an optimally tuned hybrid (PBE-based, with a spin-orbit correction) gives Cu2MgZrO4 (C2/m) a theoretical smallest vertical gap minus fundamental gap at the optimally tuned hybrid level of 0.07 eV.